We ran r2SCAN+rVV10 on BaSn(BO3)F in Pm and found that its density is 4.87 g/cm³, its energy above competing phases is 160 meV/atom and its cohesive energy is 5.71 eV/atom. We ran r2SCAN+rVV10 on NaIrS2 in No. 227 and found that its density is 6.74 g/cm³, its energy above competing phases is 19 meV/atom and its cohesive energy is 4.56 eV/atom. When Zr2Pb2AsS2 in R-3m is calculated with r2SCAN+rVV10, the density is 7.10 g/cm³, the cohesive energy is 5.01 eV/atom and the states at Fermi level is 0.409 per eV per atom. We ran r2SCAN meta-GGA on Li2AlSn4 in No. 127 and found that its density is 5.54 g/cm³, its energy above competing phases is 81 meV/atom, its cohesive energy is 2.94 eV/atom and its states at Fermi level is 0.38 per eV per atom. We ran r2SCAN meta-GGA on ordered Ba0.5Sr0.5AuSi in No. 187 and found that its density is 7.24 g/cm³, its cohesive energy is 4.02 eV/atom and its states at Fermi level is 0.537 per eV per atom. When FeB-type HfSi in No. 62 is calculated with r2SCAN meta-GGA, the density is 10.14 g/cm³, the energy above competing phases is -84 meV/atom, the cohesive energy is 6.37 eV/atom and the states at Fermi level is 0.19 per eV per atom. Experimentally, it has a density of 10.27 g/cm³ (FeB type). When SrAu2Ga5 in No. 99 is calculated with r2SCAN+rVV10, the density is 8.64 g/cm³, the energy above competing phases is -5 meV/atom, the cohesive energy is 3.55 eV/atom and the states at Fermi level is 0.34 per eV per atom. We ran r2SCAN+rVV10 on LiC8 in No. 164 and found that its density is 2.39 g/cm³, its cohesive energy is 6.98 eV/atom and its states at Fermi level is 0.109 per eV per atom. We ran r2SCAN+rVV10 on CoZrCl7 in C2/m and found that its density is 3.01 g/cm³, its energy above competing phases is 22 meV/atom and its cohesive energy is 3.84 eV/atom. When KCu2VS4 in No. 40 is calculated with r2SCAN meta-GGA, the density is 3.24 g/cm³, the energy above competing phases is -4 meV/atom and the cohesive energy is 4.11 eV/atom. We ran r2SCAN meta-GGA on Eu3Rh8B6 in No. 69 and found that its density is 9.58 g/cm³, its energy above competing phases is -3 meV/atom, its cohesive energy is 5.83 eV/atom and its states at Fermi level is 0.53 per eV per atom. We ran r2SCAN+rVV10 on ordered Hg0.2Zn0.8Te in No. 82 and found that its density is 6.24 g/cm³, its energy above competing phases is 3 meV/atom and its cohesive energy is 2.46 eV/atom. When LiScCuZn in No. 216 is calculated with DFT (PBE), the density is 4.64 g/cm³, the energy above competing phases is 87 meV/atom, the cohesive energy is 2.76 eV/atom and the states at Fermi level is 0.78 per eV per atom. We ran r2SCAN meta-GGA on InSbTe2 in R-3m and found that its density is 6.36 g/cm³, its cohesive energy is 2.57 eV/atom and its states at Fermi level is 0.034 per eV per atom. When MgPo6Te2 in No. 129 is calculated with r2SCAN meta-GGA, the density is 7.57 g/cm³, the energy above competing phases is 84 meV/atom, the cohesive energy is 2.31 eV/atom and the states at Fermi level is 0.38 per eV per atom. We ran r2SCAN meta-GGA on K2BaNb3O9 in P4/mmm and found that its density is 5.38 g/cm³, its energy above competing phases is -1 meV/atom, its cohesive energy is 6.16 eV/atom and its states at Fermi level is 0.19 per eV per atom.